Calculated properties

polar orthorhombic (Pca21) Hf$_{0.5}$Zr$_{0.5}$O$_{2}$ with Sc on 6.25% of the cation sites and compensating vacancies on 1.56% of the O sites, (001) film, +2% biaxial strain, one Hf$_{15}$Zr$_{15}$Sc$_{2}$O$_{63}$ SQS / DFT-LDA (remark: not checked against measurements) / unit-cell edge length a 5.291 angstrom / cell parameter b 5.096 angstrom / c-axis lattice parameter 4.960 angstrom
CH3 adsorbed on Al/Ni-terminated NiAl(110) precovered with 5.3 CH3 per nm², 0.94 nm² surface supercell / RPBE//rev-vdW-DF2 (remark: the same calculation in rev-vdW-DF2 missed its lab check on clean surfaces) / adsorption energy (negative values indicate binding) -1.11 eV / shift in adsorption energy vs. the clean surface (positive if weaker) 0.01 eV